First-principles data

Cu2Zn3S4 (space group Cmm2) was studied in r²SCAN+rVV10, where its density equals 4.57 g/cm^3, its E_hull (compound itself excluded from the hull) equals 133 meV/atom and its cohesive energy (E_coh) equals 3.44 eV/atom.

Within r²SCAN, InMoO (space group P-1) is found to have a density of 7.43 g/cm^3, an E_hull (compound itself excluded from the hull) of 73 meV/atom, a cohesive energy (E_coh) of 4.63 eV/atom and an electronic density of states at the Fermi level N(EF) of 0.32 per eV per atom.

Within r²SCAN+rVV10, YFe3Co2 (space group P6/mmm) is found to have a density of 7.22 g/cm^3, an E_hull (compound itself excluded from the hull) of 78 meV/atom, a cohesive energy (E_coh) of 4.93 eV/atom and an electronic density of states at the Fermi level N(EF) of 0.56 per eV per atom.

WCuSi (space group Pbcm) was studied in r²SCAN, where its density equals 11.49 g/cm^3, its E_hull (compound itself excluded from the hull) equals 61 meV/atom, its cohesive energy (E_coh) equals 5.61 eV/atom and its electronic density of states at the Fermi level N(EF) equals 0.27 per eV per atom.

MgTi2VN4 (space group R-3m) was studied in PBEsol, where its density equals 5.10 g/cm^3, its E_hull (compound itself excluded from the hull) equals 44 meV/atom and its electronic density of states at the Fermi level N(EF) equals 0.33 per eV per atom.

Ti6Fe7Zn5 (space group R-3m) (NSP calculation) was studied in r²SCAN, where its density equals 7.14 g/cm^3, its cohesive energy (E_coh) equals 3.77 eV/atom and its electronic density of states at the Fermi level N(EF) equals 1.264 per eV per atom.

Mn2InTiTe5 (space group P21/m) was studied in r²SCAN+rVV10, where its density equals 6.30 g/cm^3, its E_hull (compound itself excluded from the hull) equals 57 meV/atom, its cohesive energy (E_coh) equals 3.57 eV/atom and its electronic density of states at the Fermi level N(EF) equals 0.28 per eV per atom.

Within r²SCAN+rVV10, La2ZnNiS6 (space group P212121) is found to have a density of 4.76 g/cm^3, an E_hull (compound itself excluded from the hull) of 80 meV/atom and a cohesive energy (E_coh) of 4.88 eV/atom.

TiNi3 (space group R-3m) was studied in r²SCAN, where its density equals 8.16 g/cm^3, its E_hull (compound itself excluded from the hull) equals -93 meV/atom, its cohesive energy (E_coh) equals 5.12 eV/atom and its electronic density of states at the Fermi level N(EF) equals 0.24 per eV per atom.

ZnAlPO (space group P1) (NSP calculation) was studied in r²SCAN+rVV10, where its density equals 3.67 g/cm^3 and its cohesive energy (E_coh) equals 4.45 eV/atom.

Within r²SCAN+rVV10, AgInZrTe4 (space group P4/nmm) is found to have a density of 6.65 g/cm^3, an E_hull (compound itself excluded from the hull) of 216 meV/atom, a cohesive energy (E_coh) of 3.54 eV/atom and an electronic density of states at the Fermi level N(EF) of 0.37 per eV per atom.

Within r²SCAN+rVV10, CuCdSi3As5 (space group Cc) is found to have a density of 4.87 g/cm^3, an E_hull (compound itself excluded from the hull) of 14 meV/atom and a cohesive energy (E_coh) of 3.64 eV/atom.

Within r²SCAN, Nb4V3Mn11 (space group P-3m1) is found to have a density of 7.42 g/cm^3, a cohesive energy (E_coh) of 4.19 eV/atom and an electronic density of states at the Fermi level N(EF) of 0.59 per eV per atom.

Lu2ScFe2Si3 (space group Cmcm) was studied in r²SCAN, where its density equals 7.22 g/cm^3, its E_hull (compound itself excluded from the hull) equals 8 meV/atom, its cohesive energy (E_coh) equals 5.16 eV/atom and its electronic density of states at the Fermi level N(EF) equals 0.52 per eV per atom.

MnMoN (space group P4/nmm) was studied in r²SCAN, where its density equals 8.17 g/cm^3, its E_hull (compound itself excluded from the hull) equals 161 meV/atom, its cohesive energy (E_coh) equals 4.85 eV/atom and its electronic density of states at the Fermi level N(EF) equals 0.48 per eV per atom.

Ba2Co6Pt3O14 (space group R-3m) was studied in r²SCAN+U, where its density equals 7.66 g/cm^3.

Nb2SeO6 (space group Imm2) was studied in r²SCAN+rVV10, where its density equals 4.48 g/cm^3, its E_hull (compound itself excluded from the hull) equals 200 meV/atom, its cohesive energy (E_coh) equals 5.91 eV/atom and its electronic density of states at the Fermi level N(EF) equals 0.06 per eV per atom.

Within r²SCAN, Ti6O (space group P-31m) is found to have a density of 4.72 g/cm^3, an E_hull (compound itself excluded from the hull) of 12 meV/atom, a cohesive energy (E_coh) of 5.30 eV/atom and an electronic density of states at the Fermi level N(EF) of 0.62 per eV per atom.

Within r²SCAN, L12 FeNi3 is found to have a density of 8.87 g/cm^3, an E_hull (compound itself excluded from the hull) of -29 meV/atom, a cohesive energy (E_coh) of 4.79 eV/atom and an electronic density of states at the Fermi level N(EF) of 0.61 per eV per atom.

Within r²SCAN+rVV10, SnMoO3 (space group P21/c) is found to have a density of 6.12 g/cm^3, an E_hull (compound itself excluded from the hull) of 31 meV/atom, a cohesive energy (E_coh) of 5.45 eV/atom and an electronic density of states at the Fermi level N(EF) of 0.11 per eV per atom.

Within r²SCAN+rVV10, Co2ZrSe3 (space group P21/m) is found to have a density of 5.81 g/cm^3, an E_hull (compound itself excluded from the hull) of 87 meV/atom, a cohesive energy (E_coh) of 4.81 eV/atom and an electronic density of states at the Fermi level N(EF) of 0.28 per eV per atom.

Experiment gives ZnGa2S4 (phase not stated) a density of 3.8 g/cm³ (defect chalcopyrite structure uncertain). ZnGa2S4 (space group Fd-3m) was studied in r²SCAN, where its density equals 4.25 g/cm^3, its E_hull (compound itself excluded from the hull) equals 118 meV/atom and its cohesive energy (E_coh) equals 3.48 eV/atom.

Within r²SCAN, Ti3NbAs2 (space group Pmc21) is found to have a density of 6.66 g/cm^3, a cohesive energy (E_coh) of 5.26 eV/atom and an electronic density of states at the Fermi level N(EF) of 0.427 per eV per atom.

HfAgSn2 (space group C2) was studied in r²SCAN, where its density equals 10.26 g/cm^3, its E_hull (compound itself excluded from the hull) equals 40 meV/atom, its cohesive energy (E_coh) equals 4.10 eV/atom and its electronic density of states at the Fermi level N(EF) equals 0.40 per eV per atom.